| Formula | Symmetry | Theory | Formation energy [eV per atom] |
|---|---|---|---|
| Sr2AlNbO6 | R-3m | DFT (r2SCAN) | -3.26 |
| germanium(IV) sulfate (Ge(SO4)2) | P-3 | r2SCAN+D4 | -1.43 |